{"formula": "Bi₁₄Mg₃Ni₅As₂O₄₈", "sg": "Cmmm", "xc": "r2SCAN+U", "ΔH_f [eV/atom]": -1.2}
{"formula": "cuprospinel (CuFe₂O₄)", "expt.": "CuFe2O4 (phase not stated): formation enthalpy = -230.69 kcal/mol (single crystal, 298 K)", "xc": "r²SCAN", "ΔH_f [eV/atom]": -1.3}
{"formula": "TlSrHfSbO₆", "sg": "F-43m", "xc": "r²SCAN", "atomic volume [Å^3/atom]": 13}
{"formula": "CoSi4", "sg": "I4/mmm", "xc": "r²SCAN", "density [g/cm^3]": 4.08, "ΔE vs. competing phases [meV/atom]": 130, "cohesive energy [eV/atom]": 4.79, "Fermi-level density of states [per eV per atom]": 0.22}
{"formula": "Ba2NiIrO6", "sg": "P3m1", "case": "neutral O vacancy, O-rich", "xc": "r2SCAN+U", "E_form [eV]": 0.7}
{"formula": "NiCuZn2", "sg": "Fm-3m", "xc": "r²SCAN", "magnetic moment per atom [Bohr magnetons per atom]": 0.0}
{"formula": "ZrNiSn", "sg": "Pnma", "xc": "r²SCAN", "ΔH_f [eV/atom]": -0.6}
{"formula": "Ag₄SnGe₃P₄H₁₂I₈Br₄", "sg": "P1", "xc": "HSE06", "calculated E_gap [eV]": 2.3}
{"formula": "gallium vanadium oxide (GaVO₂)", "sg": "R-3m", "xc": "r²SCAN", "K_0 [GPa]": 120}
{"formula": "ZnGa₂GeN₄", "sg": "I-4", "xc": "r²SCAN", "ΔH_f [eV/atom]": -0.5}
{"formula": "indium aluminum phosphide (InAlP₂)", "sg": "Cm", "xc": "a search for surface states (r2SCAN)", "remark": "may differ on a face or cut of like energy", "calculated energy depth to which empty surface states extend into the bandgap [eV]": 0.14, "calculated in-gap extent of occupied surface states above the bulk VBM [eV]": 0.00, "calculated total extent of surface states into the band gap [eV]": 0.14}
{"formula": "ScAsS(111)", "sg": "P4/nmm", "xc": "r²SCAN", "surface energy σ [J/m2]": 0.6}
{"formula": "LiCu₃ZnSi₂S₇", "sg": "Cc", "xc": "r²SCAN", "density [g/cm^3]": 3.56, "ΔE vs. competing phases [meV/atom]": 20, "cohesive energy [eV/atom]": 3.95}
{"formula": "K₄Ba₄Bi₄HfSn₃O₂₄", "sg": "Fmmm", "xc": "r²SCAN", "rigidity modulus [GPa]": 93, "elastic modulus [GPa]": 227}
{"formula": "KBa₂HfTaO₇", "sg": "P4/nmm", "xc": "HSE06", "calculated E_g (direct) [eV]": 3.73}
{"formula": "Cu₉O₈(O₂)", "sg": "P-1", "xc": "r2SCAN+U+rVV10", "rigidity modulus [GPa]": 48, "elastic modulus [GPa]": 129}
{"formula": "(H₃O)₂(N₂O₅)(NO₃)₂", "sg": "P-1", "xc": "derived from HSE06, and from the study of self-trapping (r2SCAN+rVV10, with the carrier's self-interaction removed), with any spin-orbit correction", "calculated energy gap, corrected for any spin-orbit coupling, minus the depth of the self-trapped hole (STH) state measured from the VBM [eV]": 2.41}
{"formula": "yttrium telluride (Y₂Te₃)", "sg": "R-3m", "xc": "r2SCAN+D4", "calculated E_gap [eV]": 1.3}
{"formula": "RhBi4", "sg": "Fddd", "xc": "r2SCAN+rVV10", "rigidity modulus [GPa]": 9, "elastic modulus [GPa]": 24}
{"formula": "Cs₂AuIn₆ intermetallic", "sg": "I4/mmm", "xc": "r2SCAN+rVV10", "magnetic moment per atom [Bohr magnetons per atom]": 0.0}
{"formula": "cadmium telluride (CdTe)", "expt.": "density = 5.86 g/cm³ (cubic), cohesive energy = 99 kcal/mol", "xc": "r2SCAN+rVV10", "density [g/cm^3]": 5.75, "ΔE vs. competing phases [meV/atom]": -287, "cohesive energy [eV/atom]": 2.43}
{"formula": "RhTi2Se4", "sg": "C2/m", "case": "(101) surface", "xc": "r²SCAN", "remark": "on (101), nearest to Rh", "r2SCAN activation energy for H₂ dissociation from the gas phase [eV]": 1.31}
{"formula": "cadmium scandium oxide (CdScO₂)", "sg": "R-3m", "xc": "r²SCAN", "K_0 [GPa]": 122}
{"formula": "Co₃IrGe₆Te₂", "sg": "P1", "xc": "r²SCAN", "atomic volume [Å^3/atom]": 18}